* BaCaCuTe3 (Cmcm, #63): r2SCAN+rVV10 mean imaginary part of the interband dielectric function from 800 to 2500 nm 9.1
* Ca3Co(SeO3)4 (I41/a, #88): r2SCAN+U mean Bader charge on calcium atoms 1.67 e, mean Bader charge on cobalt atoms 1.38 e, mean Bader charge on selenium atoms 2.03 e, mean Bader charge on oxygen atoms -1.21 e
* C10H20O7 (P-1, #2): r2SCAN+rVV10 shifted to the HSE06 gap static index of refraction (electronic only) 1.60, high-frequency dielectric constant 2.55, index of refraction at 589 nm 1.61, long-wavelength Δn 0.033, Δn at 589 nm 0.033, Abbe number (νd) 78
* Ti3NiAl2N (Fd-3m, #227): r2SCAN CIE 1976 lightness 74, CIELAB a* 5, CIE 1976 b* coordinate 2, CIELAB chroma C* 5
* Ag14Mn2Te9 (P-1): r2SCAN+rVV10 minimum Mn–Te interatomic distance 2.73 Å, minimum Ag–Te interatomic distance 2.76 Å, Ag–Ag nearest-neighbor distance 2.87 Å
* Ag6ZnGa2 (C2/m, #12): r2SCAN minimum Ag–Zn interatomic distance 2.68 Å, minimum Ag–Ga interatomic distance 2.69 Å
* Ca5Pt2Au (I4/mcm, #140): r2SCAN product of resistivity and electron mean free path along the least favourable axis 27.2 ×10⁻¹⁶ Ω m²
* Sr5Ca2Sn3N2 (Cmmm, #65): r2SCAN ratio of absorption cross-section to particle volume for a small sphere suspended in water at wavelengths of 400 to 700 nm 12 μm²/μm³, ratio of absorption cross-section to particle volume for a small sphere suspended in water at wavelengths of 700 to 1350 nm 3.4 μm²/μm³
* C4H11NO2S (Pmn21): r2SCAN+rVV10 shifted to the HSE06 gap RI at 589 nm (along a) 1.62, index of refraction along b at a wavelength of 589 nm 1.60, index of refraction for c-polarized light (589 nm) 1.60
* C8H5NO4 (Pna21, #33): HSE06 theoretical Eg 3.89 eV
* CuGe2P3 (Imm2, #44): r2SCAN shear modulus 58.3 GPa, tensile modulus 144 GPa, Poisson's coefficient ν 0.23, crystal density 4.37 g cm⁻³, inverse volume compressibility 90.2 GPa, A^U 0.47; vs lab value: CuGe2P3 (E1, F-43m): bulk modulus 86.7 GPa; CuGe2P3 (phase not stated): density 4.318 g/cm³
* BaCoCm2S5 (I4/mcm, #140): r2SCAN theoretical Eg 0.69 eV
* CsRbPaBr6 (P-31c): r2SCAN+rVV10 protactinium site moment 0.97 Bohr magnetons
* Y8AuGe3Te4 (R-3m, #166): r2SCAN+rVV10 real part of the dielectric constant at a wavelength of 633 nm 6.5, ε″(633 nm) 10
* thallium copper carbonate (P21/c, #14): r2SCAN unsigned on-site spin magnetic moment (Cu, w/ SOC) 0.66 Bohr magnetons
* Rb6SnCl8 (R-3, #148): r2SCAN+rVV10 electron effective mass m* 2.70 m0